Within DD-PBE0 on HSE06 geometries, a Si-on-Hf substitution adjacent to a Zr-on-Hf substitution (Si(Hf)–Zr(Hf)) in o-hafnium oxide [Pca21, #29] (charge -1, spin 1/2, about C1 symmetry, nucleus: O with 1 Si at 1.68 Å and 2 Hf at 2.17 to 2.22 Å, 1.68 Å from the atom with the most spin) (remark: the electron may be partly the host's own) is found to have an isotropic ¹⁷O HFCC of -67.2 MHz, an anisotropic part b of the ¹⁷O hyperfine interaction (A∥ = a_iso + 2b) of -10.6 MHz and an atomic spin population (Voronoi partitioning) of 0.066 electrons.